Simulation summary

* Cl4 Cr3 In1 O4, 2D sheet: DFT (PBEsol) electron effective mass 0.89 m_0
* MgCd3S4 in Pm: vdW-DF-C09 electron effective mass 0.16 m_0